r²SCAN gives orthorhombic W2HfB4(110) surface [Immm] a vacuum work function of 4.23 eV. r²SCAN gives tetragonal PdIr4OsTa2(111) surface [P4/mmm] a vacuum work function of 4.68 eV.